Simulation summary

Bi$_2$SrO$_4$ (space group R$\bar{3}$m), $\mathrm{Pb_{Bi}}$ defect, 1 in 8 by TASK -> total magnetization of the cell 1 μ_B, maximum local spin moment 0.171 μ_B
Cu$_2$Ag$_5$Co$_7$ (space group P3m1), $\mathrm{Ni_{Co}}$ defect (site 1 of 7), 14.3% Ni by r²SCAN -> DOS within ~0.4 eV of E$_F$ 0.615 states/eV per atom, near-E$_F$ spin polarization -55.37 %, total magnetization of the cell 11.97 μ_B, maximum local spin moment 2.038 μ_B
Al$_{14}$CdCaSr$_4$ (space group I$\bar{4}$2m) by OFR2 -> DOS within ~0.4 eV of E$_F$ 0.335 states/eV per atom
Co4Pt6Ni2CuAu3 (space group P1) by EAM (force field) -> transverse acoustic velocity v$_T$ in polycrystalline form 1.657 km s⁻¹, Θ$_D$ (elastic) 234.7 K